DFT results

LiGa(SeO3)2 (space group I-42d) (at 600 K) was studied in r2SCAN, where its phonon thermal conductivity along the a axis equals 1.6 W/m-K, its κ_L,b equals 1.6 W/m-K and its lattice part of the thermal conductivity along c equals 2.1 W/m-K.

NbGa₄O₈ (space group C2/m) was studied in r²SCAN and PBEsol+U, where its ε_s equals 14.

InZn₂AgS₄ (space group I4̄2m) (300 K) was studied in r2SCAN, where its frequency ω at which the normalized cumulative κ_L of 100 nm grains reaches 50% equals 56 cm-1 and its frequency ω at which the normalized cumulative κ_L of 100 nm grains reaches 90% equals 129 cm-1.

InMgAgF₆ (space group P4₂nm) was studied in r2SCAN (remark: signs depend on the cell's orientation), where its r51^el equals 0.54 pm/V, its r33^el equals -0.24 pm/V and its r13^el equals 0.56 pm/V.

Within r²SCAN+SOC, electrons in potassium lanthanum hexacyanoferrate(II) (space group P3̄1c) (remark: The electrons are so heavy that they may hop rather than move in bands, which the calculation assumes) is found to have a thermopower at room temperature for a doping level of 1e+18 cm⁻³ of -873 μV K⁻¹, a thermopower at room temperature for a doping level of 1e+19 cm⁻³ of -674 μV K⁻¹, a thermopower at room temperature for a doping level of 1e+20 cm⁻³ of -476 μV K⁻¹ and a thermopower at room temperature for a doping level of 1e+21 cm⁻³ of -275 μV K⁻¹.

Holes in Ag2MgGeSe4 (space group I-4) was studied in r²SCAN+SOC (remark: The undoped crystal's own electrons and holes change the coefficient by 10 μV/K or more up to 10¹⁸ per cm³ at 900 K, and the second set's often at heavier doping and lower temperature too. Those values hang on the gap, and on giving electrons and holes the same relaxation time. r2SCAN usually makes a gap too narrow. HSE06 gives these bands a gap of 1.54 eV), where its maximum power factor per unit relaxation time (PF/τ) for Seebeck magnitudes ≥ 100 μV/K at room temperature equals 14 ×10¹⁰ W/(m K² s).

arsenic dioxide (space group P1̄) (600 K) was studied in r²SCAN+rVV10, where its frequency ω at which the normalized cumulative κ_L of 100 nm grains reaches 50% equals 59 cm-1 and its frequency ω at which the normalized cumulative κ_L of 100 nm grains reaches 90% equals 300 cm-1.

Within r2SCAN, aluminium oxyfluoride (space group Pnma) is found to have a highest phonon frequency ω_max of 948 cm-1, a highest Γ-point LO phonon wavenumber of 944 cm-1, a phonon band centre of 447 cm-1, a Debye temperature from the mean phonon frequency of 858 K, a widest gap in the phonon density of states of 14 cm-1 and a zero-point energy correction of 83.2 meV per atom.